Calculated properties

ωB97M-V//r2SCAN+rVV10 predicts that the reaction HfCp(OMe)3 → Hf(C5H5)(OMe)2* + OMe* (HfCp(OMe)3 = (cyclopentadienyl)trimethoxohafnium) on a-Ta$_{2}$O$_{5}$ with a surface OH coverage of 4.7 per nm² (1.27 nm² cell) (remark: r2SCAN+rVV10 missed its lab check on barriers; crowded by its periodic images; one patch of a glass that a learned potential made; the saddle may be that of another motion; the slab has a lower form) has a TS energy relative to separated reactants of -1.74 eV.
HSE06-D3(BJ)//r2SCAN+rVV10 gives the reaction MoOF4 → MoOF3* + F* (opening one of the surface's Si-N bonds) on a-Si$_{3}$N$_{4}$ with an areal density of 4.3 per nm² for NH$_{2}$ and 4.3 per nm² for NH (1.16 nm² cell) (remark: r2SCAN+rVV10 missed its lab check on barriers; its edge-sharing tetrahedra may be unusually reactive; one patch of a glass that a learned potential made; the slab has a lower form) a TS energy relative to separated reactants of -0.83 eV.
optB88-vdW//r2SCAN+rVV10 gives the reaction [C2F3O2]* + Hf(NMe2)4 → NMe2* + [C2F3O2]Hf(NMe2)3 (Hf(NMe2)4 = tetrakis(dimethylamido)hafnium) at a full inhibitor layer of CF3COOH (bound by CF3COOH + OH* → C2O2F3* + H2O; 3.4 per nm²), less one molecule per cell, on amorphous SiO2 with 4.1 OH per nm² (1.45 nm² cell) (remark: not checked against measurements; a higher saddle may lie on the way; an unconfirmed saddle; one patch of a glass that a learned potential made; the slab has a lower form) a TS energy relative to separated reactants of -0.81 eV and a transition-state energy relative to the adsorbed state of 0.19 eV.
optB88-vdW//r2SCAN+rVV10 gives the reaction [C4H12NSi]* + Ta(NMe2)5 → NMe2* + [C4H12NSi]Ta(NMe2)4* (Ta(NMe2)5 = pentakis(dimethylamido)tantalum) at a full inhibitor layer of bis(dimethylamino)dimethylsilane (bound by SiMe2(NMe2)2 → SiC4H12N* + C2H6N*; 1.3 per nm²) on bare W(110) (1.48 nm² cell) (remark: not checked against measurements; from a constrained structure, not a true saddle) a TS energy relative to separated reactants of 3.64 eV and a transition-state energy relative to the adsorbed state of 4.55 eV.